DFT results

Within optB88-vdW, HgZn4SeS3Te (space group Pm) (remark: doubtful: it includes the strain energy of another functional's geometry) is found to have a HgZn4Se4Te–HgZn4S4Te mixing energy (R3m endmembers as reference) of 6.492 meV atom⁻¹.